We ran rev-vdW-DF2//r2SCAN+rVV10 on the reaction O-[C4H12NSi]* + HfCp(OMe)3 → O-Hf(C5H5)(OMe)2* + [C4H12NSi]OMe (HfCp(OMe)3 = (cyclopentadienyl)trimethoxohafnium) at a full inhibitor layer of bis(dimethylamino)dimethylsilane (bound by SiMe2(NMe2)2 + H* → SiC4H12N* + C2H7N; 2.1 per nm²), less one molecule per cell, on a-SiO<sub>2</sub> slab with 4.1 surface OH per nm² (surface cell area 1.45 nm²) (remark: not checked against measurements; from a constrained structure, not a true saddle; one patch of a glass that a learned potential made; the reference layer relaxed to a lower form; the slab has a lower form) and found that its apparent barrier (transition state vs. separated reactants) is 0.85 eV and its activation energy from the adsorbed state is 1.64 eV.